First-principles data

r2SCAN+rVV10 predicts that the originally adsorbate-free (111) facet of bixbyite In₂O₃ after an uptake of 1.7 HBr per nm² (1.78 nm² cell) has an energy of the highest occupied electronic state in the slab's upper half, with the vacuum level at zero of -6.86 eV and an E_CBM − E_vac for the slab's top half of -4.98 eV.
HSE06//r2SCAN+rVV10 gives restructured hydroxylated hexagonal La₂O₃(0001) carrying OH, following ligand exchange of 7.5 OH nm⁻² for F (1.20 nm² cell) an energy of the highest occupied electronic state in the slab's upper half, with the vacuum level at zero of -6.36 eV and an E_CBM − E_vac for the slab's top half of -1.00 eV.
r2SCAN+rVV10 predicts that a structurally rearranged, initially clean (001) face of monoclinic HfO₂ with 2.8 oxygen atoms per square nanometer each replaced by 2 F (1.05 nm² cell) has an energy of the highest occupied electronic state in the slab's upper half, with the vacuum level at zero of -7.95 eV and an E_CBM − E_vac for the slab's top half of -3.10 eV.
HSE06//r2SCAN+rVV10 gives a bare MgO(100) surface (1.41 nm² cell) an energy of the highest occupied electronic state in the slab's upper half, with the vacuum level at zero of -6.11 eV and an E_CBM − E_vac for the slab's top half of -1.23 eV.
r2SCAN+rVV10 predicts that fluorinated wurtzite ZnO(0001), with 5.6 bridging F per nm², after replacing 2.8 O per nm² by 2 F each (1.08 nm² cell) (remark: a rebuilt layer, which a real surface needn't reach; the polar slab has an unscreened field) has an energy of the highest occupied electronic state in the slab's upper half, with the vacuum level at zero of -7.34 eV and an E_CBM − E_vac for the slab's top half of -5.64 eV.
r2SCAN+rVV10 gives AlN(0001), with NH2 on three in four of the top Al atoms and NH3 on the rest, after replacing 3.0 NH2 per nm² by Cl (1.00 nm² cell) (remark: the polar slab has an unscreened field) an energy of the highest occupied electronic state in the slab's upper half, with the vacuum level at zero of -5.66 eV.
r2SCAN+rVV10 gives 4H-SiC(0001), with one H on each top Si atom, after adsorbing 12.2 O per nm² (0.98 nm² cell) (remark: a rebuilt layer, which a real surface needn't reach; on the hexagonally stacked one of this polytype's two terraces; this method missed its lab check on level shifts) an energy of the highest occupied electronic state in the slab's upper half, with the vacuum level at zero of -4.36 eV and an E_CBM − E_vac for the slab's top half of -1.49 eV.
r2SCAN+rVV10 predicts that the otherwise clean, siloxane-terminated (0001) surface of α-quartz SiO₂ at an adsorbed HF coverage of 4.9 nm⁻² (1.44 nm² cell) (remark: a rebuilt layer, which a real surface needn't reach) has an energy of the highest occupied electronic state in the slab's upper half, with the vacuum level at zero of -8.63 eV and an E_CBM − E_vac for the slab's top half of -2.18 eV.
r2SCAN+rVV10 predicts that a rearranged form of fluorinated rutile TiO2(110), with terminal F and bridging F, after adsorbing 5.2 HF per nm² (1.15 nm² cell) (remark: a rebuilt layer, which a real surface needn't reach; sensitive to the slab's thickness) has an energy of the highest occupied electronic state in the slab's upper half, with the vacuum level at zero of -8.93 eV and an E_CBM − E_vac for the slab's top half of -5.94 eV.
HSE06//r2SCAN+rVV10 predicts that initially bare β-Si3N4(10-10), after adsorbing 3.0 Cl per nm² (1.32 nm² cell) (remark: a rebuilt layer, which a real surface needn't reach) has an energy of the highest occupied electronic state in the slab's upper half, with the vacuum level at zero of -7.12 eV and an E_CBM − E_vac for the slab's top half of -2.86 eV.
HSE06//r2SCAN+rVV10 predicts that the originally adsorbate-free (111) facet of bixbyite Y₂O₃ after an uptake of 4.6 HF per nm² (1.94 nm² cell) (remark: a rebuilt layer, which a real surface needn't reach) has an energy of the highest occupied electronic state in the slab's upper half, with the vacuum level at zero of -5.75 eV and an E_CBM − E_vac for the slab's top half of -0.95 eV.
r2SCAN+rVV10 gives HF-covered GaAs(110) (0.7 HF/nm², initially bare) (1.35 nm² cell) (remark: this method missed its lab check on level shifts) an energy of the highest occupied electronic state in the slab's upper half, with the vacuum level at zero of -5.38 eV and an E_CBM − E_vac for the slab's top half of -4.23 eV.
r2SCAN+rVV10 predicts that HCl/SnO₂(110) (rutile, 1.6 molecules nm⁻² adsorbed on the clean surface) (1.29 nm² cell) (remark: sensitive to the slab's thickness) has an energy of the highest occupied electronic state in the slab's upper half, with the vacuum level at zero of -7.92 eV and an E_CBM − E_vac for the slab's top half of -5.78 eV.
HSE06//r2SCAN+rVV10 gives initially clean Si(100)-p(2×2) with buckled dimers after adsorption of 1.7 Br atoms per nm² (1.18 nm² cell) (remark: r2SCAN+rVV10 missed its lab check on level shifts) an energy of the highest occupied electronic state in the slab's upper half, with the vacuum level at zero of -5.75 eV and an E_CBM − E_vac for the slab's top half of -4.84 eV.
HSE06//r2SCAN+rVV10 gives a rearranged model of OH-containing a-InGaZnO₄ with HCl adsorbed at an areal density of 6.9 nm⁻² (1.16 nm² cell) (remark: a rebuilt layer, which a real surface needn't reach; one patch of a glass that a learned potential made) an energy of the highest occupied electronic state in the slab's upper half, with the vacuum level at zero of -8.57 eV and an E_CBM − E_vac for the slab's top half of -4.57 eV.
r2SCAN+rVV10 predicts that a rearranged form of amorphous Al2O3 with OH, after adsorbing 5.4 HF per nm² (1.11 nm² cell) (remark: a rebuilt layer, which a real surface needn't reach; one patch of a glass that a learned potential made) has an energy of the highest occupied electronic state in the slab's upper half, with the vacuum level at zero of -6.57 eV and an E_CBM − E_vac for the slab's top half of -1.97 eV.